First-principles data

crystal, system, functional, remark, result
otherwise adsorbate-free Ge(001)-2×1 at +1.5% in-plane strain, "reaction GeH3* → GeH2* + H* (decomposition of an adsorbed fragment; the group's H moves to a surface Ge atom that is two bonds from its site, and its Ge atom bonds to a surface Ge atom that is two bonds from its site) at the two atoms of one dimer (Ge-GeH3 and Ge-H), slab model with a 2.64 nm² lateral cell", r2SCAN+rVV10, "a state with two lone dangling bonds may have a lower, spin-polarized form", zero-point energy correction to the reaction energy -0.01 eV
"F-terminated Si(100)-(2×1), one F per dimer atom", "etch step F(g) → F (on the site's own Si), with the surface's Ge-Si (the named bond) parted (the first reaction of F• near the Si-Ge back bond of (*Ge)2(*SiF)SiF; Ge in place of two of the site's Si neighbours), periodic surface cell, 1.18 nm² in area", r2SCAN+rVV10, its electronic state is in doubt, "reaction ZPE change, ΔZPE_rxn (product minus separated reactants) 0.06 eV"
Ru(101̄0) whose terrace holds 1.1 Br atoms per nm², "etch step *Ru + *Br → RuBr(g) (the Ru is an adatom, and takes Br from the terrace), periodic surface cell, 0.92 nm² in area", r2SCAN+rVV10, another form of the site takes a further ligand with no barrier; r2SCAN+rVV10's magnetism here may be an artefact; the open-shell product is less sure, ZPE correction to ΔEr to the separated products -0.04 eV
bare 4H polytype SiC(112̄0), "etch step SF6(g) → 4 F (each on 1 Si) + SF2 (on 1 C) (SF6 breaking its S-F bond), periodic surface cell, 1.07 nm² in area", r2SCAN+rVV10, its electronic state is in doubt, "reaction ZPE change, ΔZPE_rxn (product minus separated reactants) -0.09 eV"
Si(001)-(2×1):H, "reaction GeH3(g) + H* → GeH4(g) (abstraction by a radical) at a surface Ge atom next to Ge, simulation box cross-sectional area: 2.36 nm2", r2SCAN+rVV10, -, ZPE contribution to ΔE_rxn (separated products relative to separated reactants) 0.06 eV
clean InP(110), "reaction CBr4(g) → CBr3* + Br* (dissociative adsorption; CBr3 goes to the P atom and Br to the In atom) at two top atoms that face each other across a trough (bare In and bare P), 1.47 nm² cell", r2SCAN+rVV10, other bonds change too, difference in zero-point energy between the product and the separated reactants (product minus reactants) 0.00 eV